DFT (LDA) run on trigonal ordered Sn0.25Ge0.375Si0.375 (P3m1), Ga_{Si} (site 3 of 3), 1 in 12 finished: calculated E_gap (HOMO-LUMO) = 0.000 eV
HSEsol run on trigonal Ga3PAsSb (P3m1) (remark: doubtful: the step to a band edge, which was taken from another method's bands, may not hold here) finished: calculated E_gap (HOMO-LUMO) = 0.000 eV